Calculated properties

r²SCAN predicts that Ti5O2(510) surface (C2/c, #15) has a work function of 3.90 eV.
r²SCAN gives Sc5Cu2(11-2) surface (C2/c, #15) a work function of 3.52 eV.
r2SCAN+rVV10 gives LiN2(10-10) surface (P63/mmc, #194) a work function of 2.66 eV.
r²SCAN predicts that WRu2(116) surface (I41/amd, #141) has a work function of 4.95 eV.
LDA predicts that LaPdIn2(130) surface (Cmcm, #63) has a work function of 3.79 eV.
r²SCAN gives YWN2(012) surface (Pnma, #62) a work function of 3.70 eV.
r²SCAN predicts that the (211) surface of Cu2TiS4 (Imma) has a work function of 5.73 eV.
r²SCAN predicts that V5C2(150) surface (C2/m, #12) has a work function of 3.42 eV.
r2SCAN+rVV10 gives NiAs-type CoSb(10-12) surface (P63/mmc, #194) a work function of 4.65 eV.
r²SCAN predicts that RuIr2Si2(01-11) surface (P-3m1, #164) has a work function of 4.88 eV.
r²SCAN predicts that CaGa2H2(01-13) surface (P-3m1, #164) has a work function of 3.73 eV.
r2SCAN+rVV10 gives Sr2Rh2Ga(20-1) surface (C2/c, #15) a work function of 2.97 eV.
r2SCAN+rVV10 gives La4Zn2O(105) surface (I4/mmm, #139) a work function of 2.80 eV.
r²SCAN predicts that Hf3Zr2Al2Si2(100) surface (P21/c, #14) has a work function of 4.68 eV.
r²SCAN gives NaB6(211) surface (Pm-3m, #221) a work function of 4.41 eV.
r²SCAN gives the (201) surface of ScNiGe (Pnma) (no spin) a work function of 3.78 eV.